Calculated properties

Crystal; Space group; Case; Functional; Remark; Result
OH-terminated bixbyite In2O3(111) with a bridging OH density of 3.4 nm⁻²; -; "C atom (in CH3O; bonded to 3 H and O) of the adsorbed product of the step OH* + MeOH → OMe* + H2O, coverage 0.56 per nm²"; HSE06 ΔSCF on r²SCAN+rVV10 geometries; the product may have lower forms; C 1s core-level binding energy (CLBE, from the surface's pre-adsorption vacuum level, aligned to one measured peak) 290.47 eV
wurtzite GaN; P63mc; P on N's site next to a vacancy of N, net spin 0 μB at charge +1 and 1 μB at charge 0, in a metastable form at charge +1; DD-r²SCAN + one-dimensional multiphonon theory with HSE06 coupling; "from an extrapolated curve; other routes probably dominate; such values missed their lab check badly, and real capture can be far faster"; electron capture cross section by direct multiphonon emission at room temperature for the defect in charge state +1 2.2e-14 cm²
exchange reaction MoBr4(g) + SiH2I2(g) → MoBr3I(g) + SiH2BrI(g); -; -; ωB97X-D3(BJ); -; "entropy of activation along the spin-triplet route from free reactants at 298 K (1 bar standard state) -177.6 J/(mol K); ZPE correction to ΔH‡ (triplet surface, relative to separated reactants) 2.9 kJ/mol"
BN; F-43m; N on B's site, charge -1, spin 1/2, about Cs symmetry, nucleus: B with 4 N at 1.48 to 1.58 Å, 1.48 Å from the atom with the most spin, mean of 2 alike; DD-PBE0 on HSE06 geometries; -; "¹¹B isotropic HFCC -13.3 MHz; dipolar hyperfine coupling T of ¹¹B (A∥ = a_iso + 2T) 2.11 MHz; ¹¹B quadrupolar coupling constant CQ -0.80 MHz; net unpaired spin inside the atomic Voronoi polyhedron 0.002 electrons"
amorphous In-Ga-Zn oxide (In:Ga:Zn = 2:1:3); -; "In atom (bonded to 4 O; 3.06 Å from the defect) at interstitial H (charge -1; as H on metal; nearest metals Zn at 1.6 Å, In at 1.9 Å, In at 3.1 Å, In at 3.3 Å and Zn at 3.5 Å)"; LAK on r²SCAN geometries; "such values missed their lab check, which had only other elements; a learned potential made the glass; usually not the lowest form at this charge"; quadrupole coupling constant C_Q of ¹¹⁵In -127 MHz
the reaction Ni(iPr-dad)2(g) + 15/2 AlI3(g) → NiAl(s) + 13/2 AlI(g) + 6 C2H2(g) + 4 HCN(g) + 16 HI(g); -; iPr-dad: 1,4-diisopropyl-1,4-diazabutadiene; RPBE//rev-vdW-DF2; this method missed its lab check, putting depositions too far uphill; "ΔE_elec of reaction 41.97 eV; reaction free energy at 200 °C with each gas at 1 bar 21.49 eV; reaction free energy at 300 °C with each gas at 1 bar 17.89 eV; reaction free energy at 400 °C with each gas at 1 bar 14.27 eV"
IrSi; Pnma; Br trapped at a vacancy of Ir, Br next to 6 Si and 1 Ir; PBEsol on rescaled r²SCAN geometries; "not checked against measurements; the lowest interstitial has a host atom off its site, which may take a high barrier to reach; the small cell strains the interstitial, raising its energy"; "binding energy Eb between the vacancy and the Br interstitial (zero-point vibrations omitted, positive if binding is favourable) 3.50 eV; Br–vacancy binding energy (relative to interstitial Br, positive for attraction, with r2SCAN ZPE correction) 3.49 eV"
4H-SiC; P63mc; vanadium at the Si position neighboring S at the C position, 4H polytype, charge +2, spin 1/2, on the quasi-cubic site of C and the quasi-cubic site of Si, about Cs symmetry, nucleus: Si with 4 C at 1.86 to 1.90 Å, 3.23 Å from the atom with the most spin, mean of 2 alike; HSE; the isotropic part lacks core polarization; "A_iso(²⁹Si) -6.27 MHz; ²⁹Si anisotropic hyperfine parameter b (with A∥ = a + 2b) -0.72 MHz"
amorphous Al2O3 on amorphous In3GaZn2O8; -; "Zn atom (bonded to 4 O at 1.92 to 2.20 Å; 2.9 Å from the defect's centre; 1.8 Å into the amorphous In3GaZn2O8 from the interface) at an In vacancy with added H (charge 0; 1.7 Å into the amorphous In3GaZn2O8 from the interface) in a stack"; r²SCAN ΔSCF on HSE06 geometries; "atoms' shifts narrowly missed their lab check; one small model of the interface"; Zn 2p BE shift vs. the same atom without the defect 0.09 eV
amorphous In-Ga oxide (In:Ga = 1:1); -; "In atom (bonded to 5 O; 3.85 Å from the defect) at interstitial H (charge -1; as H on metal; nearest metals In at 1.8 Å, In at 2.2 Å, In at 2.5 Å, Ga at 3.0 Å and Ga at 3.2 Å)"; r²SCAN; "such values missed their lab check, which had only other elements; a learned potential made the glass; usually not the lowest form at this charge; the sign means little, as η is near 1"; "quadrupole coupling constant C_Q of ¹¹⁵In 96 MHz; electric field gradient asymmetry parameter 0.96"
tetragonal polymorph of HfO2 (P42/nmc) with 6.25% of its cation sites taken by Sr and 6.25% by Mo; -; stress-free, one quasi-random Hf28Sr2Mo2O64 cell; r²SCAN+rVV10; the tetragonal cell is distorted, and is tetragonal only on average; "density 9.822 g/cm3; effective infrared-active mode frequency 247 cm-1"
OH-terminated α-cristobalite SiO2(101) with 4.9 single Si-OH groups per nm²; -; "band of the Si-O stretch of OH bonded to Si (mixed with the bend of OH bonded to Si; motion of the slab's own bonds; 2 modes per cell) at the reacting site after the step O-Mo(NMe2)3* → O-MoH(NMe2)2* + MeN=CH2 (earlier: Mo(NMe2)4 binds at O-H and loses NMe2 as HNMe2), 1.6 nm² cell"; GGA-PBEsol; "not checked against measurements; the product may have lower forms"; IR intensity per cell with the field normal to the surface 76 km/mol
clean p(2×2)-reconstructed Ge(100) surface with asymmetric dimers; -; "band of the rock of CH3 bonded to N (mixed with the rock of CH3 bonded to C; N-C stretch of CH2 bonded to C and N; the higher in wavenumber of 2 such; 6 modes per cell) at the reacting site after the step Hf(NEtMe)4 → Hf(NEtMe)3* + NEtMe*, 1.3 nm² cell"; GGA-PBEsol; "another conformer than in r2SCAN+rVV10; the product may have lower forms"; intensity-weighted harmonic frequency ΣI_iω_i/ΣI_i 1138 cm-1
hydroxyl-terminated wurtzite ZnO(0001) with bridging OH at a surface density of 5.6 nm⁻²; -; "surface O atom (bonded to H and 2 Zn; donating an H bond to O; 0.1 Å above the adsorbate-free surface's top heavy atom) beside the adsorbed product of the step O-Ga(NMe2)2* + H2O → O-Ga(NMe2)(OH)* + HNMe2 (earlier: Ga(NMe2)3 monomer binds at O-H and loses NMe2 as HNMe2), coverage 0.92 per nm²"; r²SCAN on r²SCAN+rVV10 geometries; "the slab has an unscreened polarization field; the product may have lower forms"; "ground-state Bader charge of O -1.30 e; Bader charge on O in the core-hole state, including the charge of the hole -0.82 e"
MoI4* → MoI3* + I* on Cl-precovered, Si-terminated Mo3Si(110) (7.4 Cl/nm²); -; 1.35 nm² cell; harmonic transition-state theory on rev-vdW-DF2; "this method missed its lab check on clean surfaces' barriers; the layer rearranges into a higher form than its reference, and a lower one may exist; any barrier to entering the layer is left out; may be too fast, as any rise to the separated fragments isn't counted"; decadic logarithm of the reactive sticking coefficient at 300 °C in the absence of blocking by the layer -0.1
AlCl3/Al-terminated θ-CuAl2(001) with 2.2 acac nm⁻² preadsorbed; -; 1.83 nm² cell, acac: acetylacetonate; optB88-vdW//rev-vdW-DF2; "the same calculation in rev-vdW-DF2 missed its lab check on clean surfaces; the surface itself rearranges; the layer rearranges into a lower form than its reference"; surface binding energy of the adsorbate, Eb (negative if bound) -1.98 eV